Calculated properties

chlorine-modified germanium (100) (starting surface: clean, p(2×2) asymmetric dimers, amount added: 6.3 atoms/nm²), recoil ejection of GeCl from the surface, single trajectory, recoil energy 6.591 eV, whole GeCl group kicked along the outward surface normal, 3 Ge–Ge bonds to the surface, group's Ge atom 2.03 Å below the topmost atom, 1.28 nm² cell, 0 K by r2SCAN molecular dynamics -> increase in potential energy at t = 15.8 fs 0.79 eV, increase in potential energy at t = 32.64 fs 2.25 eV, increase in potential energy at t = 51.77 fs 3.23 eV, increase in potential energy at t = 78.95 fs 3.59 eV, increase in potential energy at t = 105.03 fs 3.84 eV, increase in potential energy at t = 131.23 fs 4.13 eV
surface obtained by adding 1.4 S atoms per nm² to bare Cu(110), recoil ejection of S from the surface, PKA: outermost S with 5 S–Cu bonds to the surface, E_PKA = 5.627 eV, direction: outward normal, cell: 0.72 nm², temperature: 0 K, one trajectory by r2SCAN molecular dynamics -> increase in potential energy at t = 9.2 fs 0.69 eV, increase in potential energy at t = 19.82 fs 2.15 eV, increase in potential energy at t = 33.22 fs 3.62 eV, increase in potential energy at t = 48.09 fs 4.30 eV, increase in potential energy at t = 71.66 fs 4.86 eV, increase in potential energy at t = 101.38 fs 5.11 eV
initially bare α-quartz SiO2(0001), closed by siloxane bridges, then modified (added HCl: 3.5 per nm²), recoil ejection of OH from the surface, kick along the outward normal to the group OH as a whole, which has 1 O-Si bond to the surface and whose O lies 0.72 Å below the highest atom, 1.44 nm² cell at 0 K, one trajectory after a recoil of 6.983 eV by r2SCAN molecular dynamics -> increase in potential energy at t = 6.38 fs 1.96 eV, increase in potential energy at t = 14.39 fs 4.01 eV, increase in potential energy at t = 24.89 fs 5.36 eV, increase in potential energy at t = 41.39 fs 5.91 eV, increase in potential energy at t = 62.39 fs 6.28 eV
clean Si(100)-p(2×2) (buckled dimers) + 10.2 Cl/nm², one impact of a neutral 25 eV H atom, normal incidence, aimed 0.1 Å from the highest Si atom, on a line passing 1.85 Å from an Cl 1.0 Å above the top and 0.10 Å from an Si at the top, slab at 0 K, depths below the host's highest atom, negative above it by r2SCAN molecular dynamics (remark: the pseudopotentials make the closest collision's repulsion too low; one trajectory, not a mean) -> increase in potential energy at t = 0.1 fs -0.03 eV, increase in potential energy at t = 1 fs 0.04 eV, increase in potential energy at t = 2 fs 0.35 eV, increase in potential energy at t = 2.9 fs 1.07 eV, increase in potential energy at t = 3.9 fs 10.42 eV, increase in potential energy at t = 4.6 fs 23.39 eV
isolated h-BN monolayer, one impact of a neutral 25 eV Ne atom, at normal incidence, trajectory 0.71 Å from an outermost B and 0.73 Å from an outermost N, 0 K substrate, depths referenced to the uppermost host atom, positive downward, negative above it by r2SCAN molecular dynamics (remark: one trajectory, not a mean) -> increase in potential energy at t = 94 fs 12.31 eV, increase in potential energy at t = 174.8 fs 10.51 eV
initially bare amorphous InGaZnO4, then modified (added HF: 1.7 per nm²), recoil ejection of F from the surface, kick along the outward normal to the F atom, which has 1 F-Ga bond to the surface and lies 0.36 Å below the highest atom, 1.16 nm² cell at 0 K, one trajectory after a recoil of 6.48 eV by r2SCAN molecular dynamics (remark: a learned potential made the glass) -> increase in potential energy at t = 6.85 fs 1.13 eV, increase in potential energy at t = 14.69 fs 2.58 eV, increase in potential energy at t = 23.61 fs 3.62 eV, increase in potential energy at t = 34.11 fs 4.31 eV, increase in potential energy at t = 46.11 fs 4.72 eV, increase in potential energy at t = 59.61 fs 4.97 eV
bare NiSi(010), in the setting Pnma, whose b is the shortest axis, recoil ejection of Si from the surface, kick along the outward normal to the Si atom, which has 4 Si-Ni and 1 Si-Si bonds to the surface and lies 0.01 Å below the highest atom, 1.13 nm² cell at 0 K, one trajectory after a recoil of 7.208 eV by r2SCAN molecular dynamics -> increase in potential energy at t = 7.75 fs 0.49 eV, increase in potential energy at t = 15.96 fs 1.50 eV, increase in potential energy at t = 23.47 fs 2.52 eV, increase in potential energy at t = 33.77 fs 3.68 eV, increase in potential energy at t = 45.98 fs 4.55 eV, increase in potential energy at t = 60.39 fs 5.12 eV
clean TiN(100) surface, one impact of a neutral 25 eV Cl atom, perpendicular impact aimed 1.08 Å off the topmost N and 1.12 Å off Ti 0.2 Å under the top, slab held at 0 K, depths counted downward from the highest host atom, negative above it by r2SCAN molecular dynamics (remark: the total energy wasn't well conserved; one trajectory, not a mean) -> increase in potential energy at t = 0.7 fs -2.83 eV, increase in potential energy at t = 5.8 fs -3.22 eV, increase in potential energy at t = 10.9 fs -2.59 eV, increase in potential energy at t = 16.3 fs 2.72 eV, increase in potential energy at t = 21 fs 11.15 eV, increase in potential energy at t = 24.9 fs 10.40 eV
NH₂/NH-terminated a-Si₃N₄, reconstructed, then dosed with HF at 0.9 nm⁻², recoil ejection of SiF from the surface, single trajectory, recoil energy 17.08 eV, whole SiF group kicked along the outward surface normal, 3 Si–N bonds to the surface, group's Si atom 2.60 Å below the topmost atom, 1.16 nm² cell, 0 K by r2SCAN molecular dynamics (remark: a learned potential made the glass) -> increase in potential energy at t = 88.47 fs 11.35 eV, increase in potential energy at t = 113.37 fs 11.12 eV, increase in potential energy at t = 144.12 fs 11.52 eV, increase in potential energy at t = 182.4 fs 12.28 eV
Si₀.₅Ge₀.₅(100)-(2×1):H surface (initially one H per dimer atom) with HF added at a coverage of 4.9 nm⁻², recoil ejection of H from the surface, single trajectory, H bonded to 1 surface Ge atom and 0.91 Å lower than the highest atom, given 3.967 eV of kinetic energy along the outward normal, 1.22 nm² supercell, T = 0 K by r2SCAN molecular dynamics -> increase in potential energy at t = 2 fs 0.61 eV, increase in potential energy at t = 4.31 fs 1.75 eV, increase in potential energy at t = 7.27 fs 2.66 eV, increase in potential energy at t = 11.77 fs 3.12 eV, increase in potential energy at t = 17.25 fs 3.33 eV
rearranged form of bare β-Ga2O3(010), then modified (O replaced by 2 Cl: 0.7 per nm²), recoil ejection of Cl from the surface, PKA: outermost Cl with 2 Cl–Ga bonds to the surface, E_PKA = 5.854 eV, direction: outward normal, cell: 1.37 nm², temperature: 0 K, one trajectory by r2SCAN molecular dynamics -> increase in potential energy at t = 98.21 fs 4.24 eV
fluorinated α-Al2O3(0001), with 15.3 bridging F per nm², recoil ejection of Al from the surface, kick along the outward normal to the Al atom, which has 6 Al-O bonds to the surface and lies 2.89 Å below the highest atom, 1.37 nm² cell at 0 K, one trajectory after a recoil of 16.96 eV by r2SCAN molecular dynamics -> increase in potential energy at t = 50.58 fs 11.73 eV, increase in potential energy at t = 80.56 fs 12.22 eV, increase in potential energy at t = 107.56 fs 13.21 eV, increase in potential energy at t = 128.56 fs 12.19 eV, increase in potential energy at t = 143.55 fs 13.34 eV
initially bare Al(111), then modified (added Br: 4.8 per nm²), recoil ejection of AlBr2 from the surface, kick along the outward normal to the group AlBr2 as a whole, which has 1 Al-Al and 1 Al-Br bonds to the surface and whose Al lies 0.98 Å below the highest atom, 0.83 nm² cell at 0 K, one trajectory after a recoil of 4.764 eV by r2SCAN molecular dynamics -> increase in potential energy at t = 23.44 fs 0.32 eV, increase in potential energy at t = 50.71 fs 0.80 eV, increase in potential energy at t = 77.98 fs 1.33 eV, increase in potential energy at t = 105.25 fs 1.82 eV, increase in potential energy at t = 144.21 fs 2.33 eV, increase in potential energy at t = 194.86 fs 2.84 eV
hydroxylated monoclinic HfO2(001), with 7.6 bridging OH per nm², then modified (OH replaced by F: 0.9 per nm²), recoil ejection of HfF from the surface, kick along the outward normal to the group HfF as a whole with ligands that it shared with its neighbours, which has 5 Hf-O and 1 F-Hf bonds to the surface and whose Hf lies 1.75 Å below the highest atom, 1.06 nm² cell at 0 K, one trajectory after a recoil of 17.99 eV by r2SCAN molecular dynamics (remark: may be off, as the trajectory didn't conserve energy well) -> increase in potential energy at t = 136.3 fs 11.09 eV, increase in potential energy at t = 174.91 fs 12.99 eV, increase in potential energy at t = 212.19 fs 12.69 eV, increase in potential energy at t = 255.49 fs 13.74 eV, increase in potential energy at t = 302.3 fs 14.08 eV, increase in potential energy at t = 355.9 fs 14.14 eV
monolayer of MoS2, then modified (S replaced by O: 8.6 per nm²), recoil ejection of MoO from the surface, kick along the outward normal to the group MoO as a whole with ligands that it shared with its neighbours, which has 3 Mo-S, 2 Mo-O and 2 O-Mo bonds to the surface and whose Mo lies 1.63 Å below the highest atom, 1.40 nm² cell at 0 K, one trajectory after a recoil of 18.8 eV by r2SCAN molecular dynamics -> increase in potential energy at t = 9.37 fs 2.75 eV, increase in potential energy at t = 19.89 fs 5.23 eV, increase in potential energy at t = 30.86 fs 6.06 eV, increase in potential energy at t = 42.6 fs 6.65 eV, increase in potential energy at t = 55.1 fs 8.54 eV, increase in potential energy at t = 68.93 fs 10.25 eV
bare In0.5Ga0.5As(110), recoil ejection of Ga from the surface, kick 50° from the outward normal at a random open azimuth to the Ga atom, which has 3 Ga-As bonds to the surface and lies 0.84 Å below the highest atom, 1.46 nm² cell at 0 K, one trajectory after a recoil of 11.49 eV by r2SCAN molecular dynamics -> increase in potential energy at t = 14.27 fs 1.05 eV, increase in potential energy at t = 29.9 fs 2.37 eV, increase in potential energy at t = 44.45 fs 2.82 eV, increase in potential energy at t = 61.23 fs 3.17 eV, increase in potential energy at t = 80.24 fs 3.37 eV, increase in potential energy at t = 97.58 fs 3.46 eV